Calculated properties

formula & case & theory & remark & harmonic frequency of the defect's highest localized mode with the host clamped [cm^-1] & Bader charge q$_{Bader}$ of that F [e] \\
\hline
F_O in amorphous Ga-Zn oxide (Ga:Zn = 2:1) & charge state +1, F⁻ ion bound to one Ga at 1.86 Å and one Zn at 2.22 Å & r2SCAN & a learned potential made the glass & 442 & -0.79 \\